First-principles data

Within PBE0-D3(BJ)/SMD//B3LYP-D4, the aqueous oxidation of the Ge-Ge bond of GeH(GeH3)2-GeH3 (a cluster model of germanium) by H2SO5 (3 further explicit waters, etchant at 1 mol/L, its parts already together, one-step oxidation) (remark: this method missed its lab check; B3LYP-D4 and ωB97M-V disagree, so the saddle may be misplaced; ωB97M-V's barriers for Ge and SiGe are far above those from measured etch rates) is found to have a ΔG‡ at 25 °C (maximum rise in G from the reactants or any prior minimum) of 116.1 kJ mol⁻¹ and a log10 k (Eyring, per bond, k in s⁻¹, 25 °C, 1 M preassociated etchant) of -7.5.